First-principles data

Within DFT (LDA), Tl3PBr6 (Fm-3m) (1.5 GPa) is found to have an atomic volume of 30.4 A^3/atom.
VSnO4 (Pnc2) was studied in revPBE, where its max. atomic spin moment ms equals 0.992 μ_B.
Sr2ScNbO6 (Pmm2) was studied in DFT-PBEsol, where its volumetric mass density equals 5.133 g/cm3, its average distance from each atom to its closest neighbor equals 2.097 angstrom, its a-axis lattice constant equals 4.025 angstrom, its b equals 8.079 angstrom, its c-axis lattice parameter equals 4.071 angstrom and its ⟨dNN⟩ (Sr site, 12-fold coordination) equals 2.873 angstrom.
BaZrS3 (P63/mmc) was studied in DFT-PBE, where its ΔEf equals -1.79 eV per atom.
Within GFN1-xTB (tight binding), SbPt7 (Fm-3m) is found to have an atomic volume of 15.8 A^3/atom.
Within DFT-r2SCAN, ordered Hf0.5Ti0.5O2 (Pmc21) ((100) biaxial strain, ε∥ = +1.5%, ε⊥ = 0) is found to have a hole conductivity effective mass (directional harmonic mean) of 2.572 m_e, an energy difference ΔE with respect to the unstrained lattice of 4.460 meV/atom and a mean in-plane stress (negative in compression) of 2.857 GPa.
TiTaCu2 (Pmmm) was studied in DFT-PBEsol (remark: without LO-TO splitting), where its top zone-centre optical mode equals 270 1/cm.
ordered CdSe0.5S0.5 (Pmn21) ((001) biaxial strain, ε∥ = +1.5%, ε⊥ = 0) was studied in DFT-PBE (remark: doubtful), where its hole conductivity effective mass (directional harmonic mean) equals 0.219 m_e.
PtCd2Zn (P4/mmm) (+2% axial strain in the [001] direction) was studied in DFT-PBEsol (remark: doubtful), where its energy difference ΔE with respect to the unstrained lattice equals 1.681 meV/atom and its uniaxial normal stress (compression negative) equals 1.821 GPa.
Within PET-OMat-S (machine-learned potential), ordered PbSe0.5Te0.5 (R-3m) is found to have an atomic volume of 32.6 A^3/atom.
ReMoO6 (P4mm) (ε = +3% along [100], all other strain components zero) was studied in DFT-PBEsol, where its average distance from each atom to its closest neighbor equals 1.863 angstrom, its min. O–1NN distance equals 1.815 angstrom and its maximum first-shell bond length around oxygen equals 1.987 angstrom.
ordered In2S1.5Te1.5 (C2/m) was studied in PBE+D3(BJ), where its ΔEf equals -0.37 eV per atom.